DFT results

G₀W₀@r2SCAN predicts that SrCu2Sn2 (space group C2/m) has a hot-electron lifetime at 2 eV (G0W0) of 13.0 fs, a G0W0 electron inelastic mean free path at 2 eV of 7.7 nm, a G0W0 electron inelastic mean free path at 5 eV of 1.9 nm, a quasihole lifetime at 2 eV from one-shot GW of 7.3 fs and a G0W0 hole inelastic mean free path at 2 eV of 2.9 nm.